{"formula": "Ba5Ru2O9I2", "sg": "R-3m", "xc": "r2SCAN+rVV10", "volume [Å³/atom]": 22}
{"formula": "CaIrO3-type ferric oxide", "xc": "HSE06 (on a learned potential's structures, which DFT didn't relax again where its forces were small, with any size correction from that potential's own relaxations, and in HSE06's lattice)", "migration barrier for interstitial H in all three directions, by HSE06 [eV]": 1.14}
{"formula": "BaGd7Sc8HO15", "sg": "Cm", "xc": "r2SCAN", "remark": "the magnetic order is undecided", "largest atomic moment [μB]": 6.87, "magnetisation [T]": 0.14, "lead of parallel spins over the best other order [meV per magnetic atom]": -4}
{"formula": "Zr37N38", "sg": "R-3", "case": "(02-21) surface", "xc": "r2SCAN", "surface energy [J/m2]": 2.4}
{"formula": "LuMg2", "sg": "Cmcm", "xc": "r2SCAN", "bulk modulus [GPa]": 44}
{"formula": "Sr2ZnGaAsO3", "sg": "P4/nmm", "xc": "r2SCAN", "magnetic moment [μB/atom]": 0.0}
{"formula": "Fe3Al8", "sg": "C2/c", "xc": "r2SCAN", "formation energy [eV/atom]": -0.2}
{"formula": "Cr3B2", "sg": "P4/mbm", "case": "(201) surface", "xc": "r2SCAN", "work function [eV]": 4.9}
{"formula": "TiNi5Pb2", "sg": "I4/mmm", "xc": "r2SCAN", "density [g/cm³]": 9.50, "energy above competing phases [meV/atom]": 101, "cohesive energy [eV/atom]": 4.33, "states at Fermi level [per eV per atom]": 0.66}
{"formula": "SbB7O12", "sg": "P1", "xc": "r2SCAN", "bulk modulus [GPa]": 29}
{"formula": "NaSrPd4Si4", "sg": "Cmmm", "xc": "r2SCAN", "shear modulus [GPa]": 37, "Young's modulus [GPa]": 98}
{"formula": "scandium monosilicide", "sg": "Pnma", "xc": "r2SCAN", "shear modulus [GPa]": 80, "Young's modulus [GPa]": 193}
{"formula": "(1 0 0)-oriented ScWC2 surface", "sg": "Fd-3m", "xc": "the study of adsorption in BEEF-vdW (on RPBE's structures)", "spread of the adsorption energy of H over BEEF-vdW's ensemble [eV]": 0.12}
{"formula": "Ag16Cu8SbO4(PO4)7", "sg": "P1", "xc": "HSE06", "theoretical band gap with spin-orbit coupling [eV]": 1.37}
{"formula": "Mg3ZnTe4", "sg": "P-43m", "xc": "r2SCAN+rVV10", "volume [Å³/atom]": 32}
{"formula": "TiNb10VB24", "sg": "P-6m2", "case": "(0001) surface", "xc": "r2SCAN", "surface energy [J/m2]": 3.1}